According to PBEsol on r2SCAN geometries, Fe migration by the vacancy mechanism in TiAlN2 [I41/amd] (an ordered alloy, on N's site, paired with a vacancy of N) (remark: the same calculation in r2SCAN missed its lab check; a lower path may be missing) has an activation energy of diffusion at a fixed vacancy concentration of 2.27 eV.

According to PBEsol on r2SCAN geometries, vacancy-mediated migration of Fe in HfC [Fm3̄m] (substituting for Hf, as a complex with a vacant Hf site) (remark: the same calculation in r2SCAN missed its lab check; a lower path may be missing) has an activation energy of diffusion at a fixed vacancy concentration of 3.07 eV.

At the RPBE on r2SCAN geometries level, vacancy-mediated migration of Pt in AlTi₂N [P6₃/mmc] (substituting for Al, as a complex with a vacant Al site) (remark: the same calculation in r2SCAN missed its lab check) shows an activation energy of diffusion at a fixed vacancy concentration of 0.76 eV.

According to r2SCAN, vacancy-mediated migration of Zr in AlTa₂C [P6₃/mmc] (starting from an Zr_Al–V_Al pair, whose minimum-energy arrangement puts Zr on the Ta sublattice) (remark: this method missed its lab check) has an activation energy of diffusion at a fixed vacancy concentration of 1.18 eV.

At the RPBE on r2SCAN geometries level, vacancy-mediated migration of Li in RhSi [Pnma] (substitutional on the Si site, paired with a Si vacancy, b < a < c setting) (remark: the same calculation in r2SCAN missed its lab check) shows an activation energy of diffusion at a fixed vacancy concentration of 0.51 eV.

At the r2SCAN level, vacancy-mediated migration of Pd in Ti₂N [P4₂/mnm] (substituting for Ti, as a complex with a vacant Ti site) (remark: this method missed its lab check) shows an activation energy of diffusion at a fixed vacancy concentration of 1.76 eV.

At the PBEsol on r2SCAN geometries level, vacancy-mediated migration of Bi in Al₃Ru₂ [I4/mmm] (starting from an Bi_Ru–V_Ru pair, whose minimum-energy arrangement puts Bi on the Al sublattice) (remark: the same calculation in r2SCAN missed its lab check; an upper bound) shows an activation energy of diffusion at a fixed vacancy concentration of 2.85 eV.

According to RPBE on r2SCAN geometries, vacancy-mediated migration of Bi in AlSc [Pm3̄m] (starting from an Bi_Sc–V_Sc pair, whose minimum-energy arrangement puts Bi on the Al sublattice) (remark: the same calculation in r2SCAN missed its lab check; the whole cell distorts, so it may depend on the cell's size; may not be converged with the cell's size; an upper bound) has an activation energy of diffusion at a fixed vacancy concentration of 0.83 eV.

At the RPBE on r2SCAN geometries level, Zr migration by the vacancy mechanism in Ti5Si3 [P63/mcm] (on Ti's site, paired with a vacancy of Ti) (remark: the same calculation in r2SCAN missed its lab check; a structure wasn't relaxed in its final electronic state) shows an activation energy of diffusion at a fixed vacancy concentration of 2.73 eV.

At the r2SCAN level, vacancy-mediated migration of Os in MoP [P6̄m2] (substituting for P, as a complex with a vacant P site) (remark: this method missed its lab check; an upper bound) shows an activation energy of diffusion at a fixed vacancy concentration of 1.28 eV.

According to PBEsol on r2SCAN geometries, Nb migration by the vacancy mechanism in TiAl3 [I4/mmm] (starting from Nb on Al's site and a vacancy of Al, whose lowest pair has Nb moved to Ti's site) (remark: the same calculation in r2SCAN missed its lab check) has an activation energy of diffusion at a fixed vacancy concentration of 0.98 eV.

At the RPBE on r2SCAN geometries level, vacancy-mediated migration of Rh in TiSi₂ [Cmcm] (Si-site substitution plus Si vacancy, a < c < b cell convention) (remark: the same calculation in r2SCAN missed its lab check) shows an activation energy of diffusion at a fixed vacancy concentration of 1.30 eV.

At the RPBE on r2SCAN geometries level, vacancy-mediated migration of Pd in Al₃Nb [I4/mmm] (substituting for Al, as a complex with a vacant Al site) (remark: the same calculation in r2SCAN missed its lab check) shows an activation energy of diffusion at a fixed vacancy concentration of 2.03 eV.

At the PBEsol on r2SCAN geometries level, vacancy-mediated migration of Ga in AlTi₂C [P6₃/mmc] (substituting for Al, as a complex with a vacant Al site) (remark: the same calculation in r2SCAN missed its lab check) shows an activation energy of diffusion at a fixed vacancy concentration of 0.81 eV.

According to RPBE on r2SCAN geometries, Ta migration by the vacancy mechanism in TiSi [Pnma] (on Ti's site, paired with a vacancy of Ti, axes b < c < a) (remark: the same calculation in r2SCAN missed its lab check) has an activation energy of diffusion at a fixed vacancy concentration of 3.68 eV.

At the optB86b-vdW on r2SCAN geometries level, vacancy-mediated migration of Cr in AlNi [Pm3̄m] (substituting for Al, as a complex with a vacant Al site) (remark: the same calculation in r2SCAN missed its lab check) shows an activation energy of diffusion at a fixed vacancy concentration of 2.15 eV.